Calculated properties

We ran optB88-vdW on HgGeSb2 (space group R-3m) and found that its ΔE_f is 0.10 eV per atom.
We ran SCAN+rVV10 on GaAl₃In₂P₆ (space group P1, no. 1) and found that its hole effective mass m_h* harmonically averaged over directions is 0.291 m_e and its enthalpy of mixing ΔH_mix from the Cc end members InAl₂P₃ and InGa₂P₃ is 0.922 meV atom⁻¹.